Calculated properties

Calculations on the aqueous equilibrium [Cu(H2O)6]³⁺ ⇌ [Cu(OH)(H2O)5]²⁺ + H⁺ with LC-ωPBE-D3(BJ)/SMD//B3LYP-D4 with no outer waters and a literature proton hydration energy (remark: the same calculation in ωB97M-V/SMD missed its lab check; the method's mean absolute error on like measurements is 4.1 log units; a ligand is largely a radical, so the oxidation state is only formal) yield a pKa at 25 °C of -14.0. Calculations on H⁺ release from aqueous [Cu(C₅H₇O₂)(H₂O)₄]⁺ to form dissolved [Cu(C₅H₇O₂)(OH)(H₂O)₃] (ligand, in any protonation state: acetylacetonate) with r2SCAN-D4/SMD//B3LYP-D4 with 12 explicit outer waters (remark: the same calculation in ωB97M-V/SMD missed its lab check; the method's mean absolute error on like measurements is 2.6 log units) yield a pKa at 25 °C of 5.1.